First-principles data

crystal, symmetry, case, theory, remark, result
GaAlP2, R3m, Ga vacancy, r²SCAN with HSE06 band edges, further charges may be stable, "0–0 transition energy for hole capture starting from charge state -2 1.25 eV; reorganization energy for hole capture by the q = -2 defect 0.18 eV; average phonon energy ⟨ħω⟩ for hole trapping at a defect of charge -2 29 meV; S (Huang–Rhys, lower bound) for h⁺ capture at q = -2 6.2; classical hole capture barrier from the configuration coordinate diagram (initial charge -2) 1.60 eV; emission peak energy for radiative hole capture in charge state -2 1.07 eV"
hexagonal CdTe, -, interstitial Te, r²SCAN+rVV10 with HSE06 band edges, -, "E_ZPL (electron capture, initial charge +1) 1.24 eV; relaxation energy E_rel (electron capture, initial charge +1) 0.22 eV; emission maximum assuming radiative electron capture by a center of charge +1 1.02 eV; full width at half maximum of the emission band at room temperature for electron capture at charge +1 0.25 eV"
rhombohedral In6MoO12, R-3, In vacancy, r²SCAN with HSE06 band edges, further charges may be stable, 0–0 transition energy for hole capture starting from charge state +1 1.89 eV; reorganization energy for hole capture by the q = +1 defect 1.11 eV; emission peak energy for radiative hole capture in charge state +1 0.78 eV; free-to-bound emission linewidth at room temperature (hole capture in charge state +1) 0.58 eV
diamond cubic Si, Fd-3m, Mg on Si's site, r²SCAN with HSE06 band edges, further charges may be stable, "0–0 transition energy for hole capture starting from charge state -1 0.67 eV; reorganization energy for hole capture by the q = -1 defect 0.11 eV; average phonon energy ⟨ħω⟩ for hole trapping at a defect of charge -1 41 meV; S (Huang–Rhys, lower bound) for h⁺ capture at q = -1 2.6; classical hole capture barrier from the configuration coordinate diagram (initial charge -1) 0.73 eV; emission peak energy for radiative hole capture in charge state -1 0.56 eV"
sodalite-type Mg4P6N12S, -, substitutional Tb impurity at the Mg site, r²SCAN with HSE06 band edges, -, "0–0 transition energy for hole capture starting from charge state 0 5.27 eV; reorganization energy for hole capture by the q = 0 defect 1.06 eV; average phonon energy ⟨ħω⟩ for hole trapping at a defect of charge 0 53 meV; S (Huang–Rhys, lower bound) for h⁺ capture at q = 0 20.1; classical hole capture barrier from the configuration coordinate diagram (initial charge 0) 4.18 eV; emission peak energy for radiative hole capture in charge state 0 4.21 eV"
monoclinic Mg4SnSe6, Cc, substitutional Sb impurity at the Sn site, r²SCAN+rVV10 with HSE06 band edges, further charges may be stable, "0–0 transition energy for hole capture starting from charge state -1 1.80 eV; reorganization energy for hole capture by the q = -1 defect 0.61 eV; average phonon energy ⟨ħω⟩ for hole trapping at a defect of charge -1 19 meV; S (Huang–Rhys, lower bound) for h⁺ capture at q = -1 32.5; classical hole capture barrier from the configuration coordinate diagram (initial charge -1) 0.59 eV; emission peak energy for radiative hole capture in charge state -1 1.20 eV"
rhombohedral LiNbO3, R3c, antisite Nb on the Li sublattice, HSE06, -, "0–0 transition energy for hole capture starting from charge state +3 3.75 eV; reorganization energy for hole capture by the q = +3 defect 1.03 eV; average phonon energy ⟨ħω⟩ for hole trapping at a defect of charge +3 77 meV; S (Huang–Rhys, lower bound) for h⁺ capture at q = +3 13.4; classical hole capture barrier from the configuration coordinate diagram (initial charge +3) 1.78 eV; emission peak energy for radiative hole capture in charge state +3 2.71 eV"
wurtzite-derived Mg2SbN3, -, substitutional Si impurity at the Sb site, r²SCAN with HSE06 band edges, -, "E_ZPL (electron capture, initial charge 0) 1.43 eV; relaxation energy E_rel (electron capture, initial charge 0) 0.56 eV; mean phonon energy ħω for electron capture at q = 0 68 meV; HR factor S, lower limit (e⁻ capture, charge state 0) 8.1; classical activation energy for non-radiative electron capture by a centre of charge 0 0.35 eV; emission maximum assuming radiative electron capture by a center of charge 0 0.88 eV"
wadsleyite (Mg2SiO4), Imma, interstitial Mg, r²SCAN with HSE06 band edges, further charges may be stable, "0–0 transition energy for hole capture starting from charge state 0 5.07 eV; reorganization energy for hole capture by the q = 0 defect 2.27 eV; average phonon energy ⟨ħω⟩ for hole trapping at a defect of charge 0 76 meV; S (Huang–Rhys, lower bound) for h⁺ capture at q = 0 29.8; classical hole capture barrier from the configuration coordinate diagram (initial charge 0) 0.87 eV; emission peak energy for radiative hole capture in charge state 0 2.80 eV"
triclinic Ca2(Se2O5)(SeO3), P-1, "substitutional F impurity at the O site, crystallographic site 2i, (x, y, z) = (0.25, 0.07, 0.96)", r²SCAN with HSE06 band edges, -, "0–0 transition energy for hole capture starting from charge state 0 2.57 eV; reorganization energy for hole capture by the q = 0 defect 1.97 eV; average phonon energy ⟨ħω⟩ for hole trapping at a defect of charge 0 34 meV; S (Huang–Rhys, lower bound) for h⁺ capture at q = 0 57.9; classical hole capture barrier from the configuration coordinate diagram (initial charge 0) 0.05 eV"
La3BeAlS7, P63, Li on Be's site, r²SCAN with HSE06 band edges, -, "E_ZPL (electron capture, initial charge 0) 2.44 eV; relaxation energy E_rel (electron capture, initial charge 0) 0.74 eV; mean phonon energy ħω for electron capture at q = 0 29 meV; HR factor S, lower limit (e⁻ capture, charge state 0) 25.6; classical activation energy for non-radiative electron capture by a centre of charge 0 0.98 eV; emission maximum assuming radiative electron capture by a center of charge 0 1.71 eV"
6H-SiC, P63mc, "substitutional B impurity at the Si site, 2b site (1/3, 2/3, 0.17)", HSE06, further charges may be stable, "E_ZPL (electron capture, initial charge 0) 2.54 eV; relaxation energy E_rel (electron capture, initial charge 0) 1.17 eV; mean phonon energy ħω for electron capture at q = 0 60 meV; HR factor S, lower limit (e⁻ capture, charge state 0) 19.6; classical activation energy for non-radiative electron capture by a centre of charge 0 0.40 eV; emission maximum assuming radiative electron capture by a center of charge 0 1.37 eV"
monoclinic Cd3Se2S, Cc, "antisite Se on the Cd sublattice, Wyckoff site 4a, x = 0.0, y = 0.24, z = 0.51", r²SCAN+rVV10 with HSE06 band edges, further charges may be stable, "E_ZPL (electron capture, initial charge +1) 1.10 eV; relaxation energy E_rel (electron capture, initial charge +1) 0.50 eV; mean phonon energy ħω for electron capture at q = +1 19 meV; classical activation energy for non-radiative electron capture by a centre of charge +1 0.18 eV; emission maximum assuming radiative electron capture by a center of charge +1 0.60 eV; full width at half maximum of the emission band at room temperature for electron capture at charge +1 0.39 eV"
2H-CuScO2, P63/mmc, substitutional F impurity at the O site, r²SCAN with HSE06 band edges, further charges may be stable, "0–0 transition energy for hole capture starting from charge state -1 2.43 eV; reorganization energy for hole capture by the q = -1 defect 0.65 eV; average phonon energy ⟨ħω⟩ for hole trapping at a defect of charge -1 53 meV; S (Huang–Rhys, lower bound) for h⁺ capture at q = -1 12.4; classical hole capture barrier from the configuration coordinate diagram (initial charge -1) 1.21 eV; emission peak energy for radiative hole capture in charge state -1 1.78 eV"
TiO2(B), C2/m, interstitial O, r²SCAN with HSE06 band edges, -, "E_ZPL (electron capture, initial charge +1) 2.76 eV; relaxation energy E_rel (electron capture, initial charge +1) 1.61 eV; emission maximum assuming radiative electron capture by a center of charge +1 1.15 eV; full width at half maximum of the emission band at room temperature for electron capture at charge +1 0.84 eV"
rhombohedral SmOF, -, antisite O on the F sublattice, r²SCAN with HSE06 band edges, -, "E_ZPL (electron capture, initial charge 0) 5.12 eV; relaxation energy E_rel (electron capture, initial charge 0) 1.29 eV; mean phonon energy ħω for electron capture at q = 0 42 meV; HR factor S, lower limit (e⁻ capture, charge state 0) 30.5; classical activation energy for non-radiative electron capture by a centre of charge 0 2.82 eV; emission maximum assuming radiative electron capture by a center of charge 0 3.82 eV"